Simulation summary

[HISS] As4 Be1 Ge2 Zn1 in I4̄, No. 82: hole conductivity effective mass (directional harmonic mean) = 0.185 mₑ, arithmetic mean of the Voigt and Reuss shear moduli = 55.72 GPa, aggregate Young's modulus Y (VRH) = 135.4 GPa, maximum zone-centre phonon frequency ω_max of the modelled cell = 524.8 1/cm, excess enthalpy over a mechanical mixture of I4̄2d ZnGeAs₂ and I4̄2d BeGeAs₂ = 11.34 meV per atom, ν_VRH = 0.215
[r2SCAN meta-GGA] Al1 B1 Ga4 N6 in R3, No. 146, ε_[0001] = -2%, uniaxial: average volume per atom = 10 Å³/atom
[optB88-vdW] N6 Sr1 in Fddd, No. 70, at a pressure of 7.5 GPa: calculated smallest direct gap = 3.779 eV
[rVV10] Cl1 Po1 in C2/m, No. 12, (001) biaxial strain, ε = +2.25% (remark: without LO-TO splitting): highest phonon wavenumber at q = 0 (without LO–TO splitting) = 204 1/cm